First-principles data

* LiMgPdSn-type TiFeCoAl, temperature: 300, carriers: electrons, doping: 19: r²SCAN AMSET electron mobility along the second-best axis at room temperature 184 cm²/(V s), polar optical phonon (POP) fraction of intrinsic electron scattering at room temperature 71 %, electron POP scattering rate at room temperature (undoped crystal) 7.9 per ps, electron drift mobility μ computed using AMSET at a carrier density of 10¹⁹ cm⁻³ and 300 K 122 cm²/(V s), electron conductivity σn at room temperature (10¹⁹ electrons/cm³, AMSET) 196 S/cm, n-type PF_max at room temperature (AMSET, best axis) 144.2 μW/(cm K²)